Computed values

## Mo3CAs (Cmcm)
DFT-PBEsol results
volume per atom: 13 Å³/atom

## rhombohedral W-Mo-Al compound W3Mo3Al2 (#155)
PET-MAD-S 1.6 (machine-learned potential) results
enthalpy of formation: -0.2 eV/atom

## hexagonal Hf2CSi(11-20) surface (#194), 6.5 Å film
HISS results
remark: doubtful: it includes the strain energy of another functional's geometry
E_surf: 2.3 J/m2

## Co2Cu5Al5 (P3m1)
EAM (force field) results
remark: doubtful: it relaxed to a cell whose proportions differ from the given one's by over 8%
bulk modulus K: 85 GPa

## hexagonal Cu-Al compound Cu3Al(0001) surface (#194), 8.4 Å film
vdW-DF-C09 results
remark: doubtful
density of states within about 0.2 eV of the Fermi energy: 0.380 states/eV per atom

## trigonal cadmium zinc telluride (CdZn5Te6) (#156)
DFT-HSE06 results
calculated widest band gap in the vicinity of the Fermi level: 1.867 eV
calculated occupied-unoccupied gap: 1.867 eV

## tetragonal copper germanide (Cu3Ge) (#139), (100) slab, 3.7 Å film
PET-MAD-S 1.6 (machine-learned potential) results
E_surf: 1.3 J/m2

## monoclinic WMo3S3Se5 (#8)
HSE06+D3(BJ) results
calculated widest band gap in the vicinity of the Fermi level: 1.414 eV
calculated occupied-unoccupied gap: 1.414 eV

## tetragonal gold indium antimonide (Au2In3Sb) (#115), Pb_In (site 3 of 3), 16.7% Pb
M06-SX results
density of states within about 0.4 eV of the Fermi energy: 0.289 states/eV per atom

## orthorhombic Ti3Rh2NiGaAl2 (#38), Vac_Ti^0 (site 2 of 2), 27-atom cell, from the pure elements
r2SCAN+rVV10 results
formation energy: 3.3 eV

## monoclinic wolframite-type CuWO4(001) surface (#13), 7.5 Å film
DFT-r2SCAN results
remark: not the ground state
E_surf: 1.0 J/m2

## orthorhombic Pb5CdS3Se3 (#25), Cl_S (site 1 of 3), 1 in 6
DFT-r2SCAN results
length of lattice vector a: 4.268 angstrom
unit-cell parameter b: 6.047 angstrom
lattice parameter c: 12.72 angstrom
mean dopant–neighbour distance over the 6 closest atoms: 3.146 angstrom
volume change per atom: 1.536 %

## ScZn2 (P63/mmc)
HSE03 results
calculated band gap: 0.0 eV

## Mo2STe2Se (Pm)
r2SCAN+rVV10 results
enthalpy of formation: -0.6 eV/atom

## tetragonal lanthanum palladium copper arsenide (La2PdCu3As4) (#115), Y_La, 1 in 8
DFT-PBEsol results
density of states within about 0.4 eV of the Fermi energy: 0.286 states/eV per atom

## tetragonal indium aluminum antimonide (InAlSb2) (#115), (100) slab, 15.7 Å film
DFT-r2SCAN results
ionization energy: 4.8 eV

## orthorhombic Ti4Hf2Ir4Co2AlGa3 (#42)
DFT-HSE06 results
remark: doubtful: it relaxed to a cell whose proportions differ from the given one's by over 8%
volume per atom: 15 Å³/atom

## Zr7TaAu2C4As2 (P3m1), middle pair
CHGNet 0.3.0 (machine-learned potential) results
remark: doubtful: the cell, or its vacuum, may be too small for this result
binding energy E_b of the defect pair (negative for attraction): 0.260 eV

## cubic Pd-Cu-Al compound PdCu2Al(110) surface (#216), 8.3 Å film
DFT (LDA) results
remark: doubtful: it includes the strain energy of another functional's geometry
E_surf: 1.7 J/m2

## orthorhombic silver niobium sulfide (AgNbS3) (#63)
DFT-r2SCAN results
volume per atom: 19 Å³/atom

## Hf2TiN (Immm), (010) surface, 6.1 Å film
PET-MAD-S 1.6 (machine-learned potential) results
E_surf: 2.1 J/m2

## trigonal In2GeSTe2 (#156), Vac_In^0 (next to 3 S and 3 Te), 24-atom cell
DFT-r2SCAN results
density of states within about 0.4 eV of the Fermi energy: 0.241 states/eV per atom

## trigonal Ti-Nb-Ni-Zn compound TiNbNi2Zn2 (#164)
N12 results
calculated band gap: 0.0 eV

## PbS (P63/mmc), (11-20) surface, 8.1 Å film
DFT-r2SCAN results
electron affinity χ: 3.4 eV
measured: PbS (Fm-3m): electron affinity 4.6 eV (300 K)

## orthorhombic HfTi2SiO8(010) surface (#44), 9.7 Å film
DFT-PBEsol results
ionization energy: 7.0 eV

## tetragonal scandium cobalt carbide (ScCoC2) (#129)
DFT-PBEsol results
density of states within about 0.2 eV of the Fermi energy: 0.173 states/eV per atom

## monoclinic lead cadmium sulfide (Pb5CdS6) (#12), In_Pb (site 3 of 3), 1 in 15
DFT-HSE06 results
remark: doubtful: it includes the strain energy of another functional's geometry
substitution energy E_sub: 0.6 eV

## orthorhombic La4SSe5(100) surface (#71), 6.5 Å film
DFT-HSE06 results
calculated band gap: 0.0 eV

## tetragonal Hf-Mo-Pd compound Hf4MoPd3 (#123), Hf_Mo^0, 32-atom cell
DFT-PBEsol results
density of states within about 0.4 eV of the Fermi energy: 0.857 states/eV per atom

## trigonal vanadium cobalt nickel silicide (V3CoNi2Si3) (#156)
DFT-HSE06 results
remark: doubtful: it includes the strain energy of another functional's geometry
enthalpy of formation: 0.0 eV/atom

## orthorhombic titanium bismuth oxide (TiBiO4) (#63)
DFT-r2SCAN results
density of states within about 0.4 eV of the Fermi energy: 0.612 states/eV per atom

## monoclinic hafnium titanium aluminum carbide (Hf4Ti2Al3C3) (#15), Al_Ti^0, 24-atom cell
DFT-HSE06 results
density of states within about 0.4 eV of the Fermi energy: 0.292 states/eV per atom